Zn/β-Mo₂N(001) (single adatom, clean surface); rev-vdW-DF2; d_min(adatom–Mo) at the saddle point of the lowest-energy hopping path 2.62 Å; transition-state height above the clean surface's topmost atom, for the lowest-barrier hop 2.27 Å; Bader partial charge at the lowest-barrier hop's transition state 0.06 e; adatom spin moment magnitude (Hirshfeld) at the lowest-barrier hopping saddle point 0.00 μB